Computed values

We ran rev-vdW-DF2 on the band of the rock of CH3 bonded to N (the 2nd highest in wavenumber of 4 such; one mode per cell) at the reacting site after the step O-H* + SiMe2(NMe2)2 → O-SiMe(NMe2)2* + CH4 on a-SiO₂ (4.1 OH/nm²) (cell area 1.5 nm²) (remark: not checked against measurements; one small patch, and a learned potential made the glass; the product may have lower forms) and found that its infrared intensity (per cell, field normal to the surface) is 26 km/mol.
We ran DFT (PBEsol) on the band of the bend of CH bonded to three Si (2 modes per cell) at the reacting site before the step Cl* + H* → HCl(g) (at neighbouring atoms of two dimers in one row (Si-Cl and C-H)) on otherwise clean Si(001)-2×1 (2.4 nm² cell) (remark: not checked against measurements) and found that its infrared intensity (per cell, field normal to the surface) is 0.2 km/mol.
When the band of the Hf-N stretch of N bonded to two C and Hf (mixed with the skeletal bend at N bonded to two C and Hf; one mode per cell) at the reacting site after the step N-Hf(NH2)(NMe2)2* + NH3 → N-Hf(NH2)2(NMe2)* + HNMe2 (earlier: Hf(NMe2)4 binds at N-H and loses NMe2 as HNMe2, then NH3 replaces the grafted group's NMe2 with NH2, releasing HNMe2) on β-Si3N4(0001) with 6.0 NH2 and 6.0 NH per nm² (1.5 nm² cell) is calculated with DFT (PBEsol) (remark: not checked against measurements; another conformer than in r2SCAN+rVV10; the product may have lower forms; less sure, as it couples to atoms that were held; rough, from few k-points), the infrared intensity (per cell, summed over both in-plane directions) is 41 km/mol.
We ran rev-vdW-DF2 on the band of the bend of CH bonded to two C and two Mo (mixed with the C-C stretch of CH bonded to two C and Mo; the highest in wavenumber of 7 such; one mode per cell) at the reacting site before the step C5H5* + H* → CpH (earlier: CpH dissociates at a bond to H) on clean Mo(110) (cell area 1.1 nm²) (remark: not checked against measurements) and found that its infrared intensity (per cell, field normal to the surface) is 0.0 km/mol.
We ran DFT (PBEsol) on the band of the antisymmetric Hf-O stretch of O bonded to three Hf and Mo (mixed with the Mo-O stretch of OH bonded to Hf and Mo; the 3rd highest in wavenumber of 3 such; one mode per cell) at the reacting site after the step O-MoF5* + H2O → O-MoF4(OH)* + HF (earlier: MoF6 binds at O-H and loses F as HF) on hydroxylated (1̄11) face of monoclinic-phase HfO₂ with singly coordinated OH at 2.3 nm⁻² and bridging OH at 2.3 nm⁻² (cell area 1.3 nm²) (remark: not checked against measurements; other bonds also changed, which the equation doesn't show; the product may have lower forms; less sure, as it couples to atoms that were held) and found that its infrared intensity (per cell, field normal to the surface) is 11 km/mol.
We ran r²SCAN+rVV10 on the band of the umbrella of SiH3 bonded to O (mixed with the antisymmetric deformation of SiH3 bonded to O; one mode per cell) at the reacting site before the step O-H* + O-SiH3* → (O)2SiH2* + H2 (earlier: SiH3(NiPr2) binds at O-H and loses NiPr2 as HNiPr2) on a-InGaZnO₄ (6.9 OH/nm²) (cell area 1.2 nm²) (remark: not checked against measurements; one small patch, and a learned potential made the glass) and found that its infrared intensity (per cell, field normal to the surface) is 21 km/mol.